r2SCAN on HSE06 geometries gives interstitial N in wurtzite GaN (P63mc) (charge 0, spin 1/2, about Cs symmetry, nucleus: Ga with 4 N at 1.97 to 2.07 Å, 3.41 Å from the atom with the most spin) (remark: the isotropic part lacks core polarization; in a test radical the isotropic part was over 25% off the all-electron value) a ⁶⁹Ga isotropic hyperfine coupling of -16.1 MHz and a ⁶⁹Ga anisotropic hyperfine parameter b (A∥ = a + 2b) of 0.08 MHz.